Calculated properties

DFT (r2SCAN) gives C1 Ga1 Hf1 Ta1 [P$\bar{3}$m1, #164] (-1% (11$\bar{2}$0) biaxial strain) a lowest optical phonon at the zone centre (negative if imaginary) of 60.85 cm⁻¹. MACE-MPA-0 (machine-learned potential) gives Au2 Ba2 Sn1 [Immm, #71] (+3% (100) biaxial strain) a lowest optical phonon at the zone centre (negative if imaginary) of 45.46 cm⁻¹. DFT (PBEsol) gives O4 Sc4 Se3 [Amm2, #38] a lowest optical phonon at the zone centre (negative if imaginary) of 30.70 cm⁻¹. DFT (r2SCAN) predicts that HgZn3Se4 [P-43m] has a lowest optical phonon at the zone centre (negative if imaginary) of 37.77 cm⁻¹. DFT-LDA gives Co1 Mg5 [P4/mmm, #123] a lowest optical phonon at the zone centre (negative if imaginary) of 89.71 cm⁻¹. DFT (PBEsol) gives ordered Sc$_{0.25}$Al$_{0.75}$N [Amm2, #38] a lowest optical phonon at the zone centre (negative if imaginary) of 172.0 cm⁻¹, a mean lattice thermal conductivity at 300 K of 80.15 W/(m K) and a mean lattice thermal conductivity at 300 K with a single isotope of each element of 80.21 W/(m K). hybrid DFT (HSE06) predicts that ordered Cd$_{0.4}$Hg$_{0.4}$Zn$_{0.2}$S [R3m, #160] (+1.5% (0001) biaxial strain) has a lowest optical phonon at the zone centre (negative if imaginary) of 24.33 cm⁻¹. rVV10 predicts that I4 Mg1 V1 [R$\bar{3}$m, #166] has a lowest optical phonon at the zone centre (negative if imaginary) of 19.21 cm⁻¹.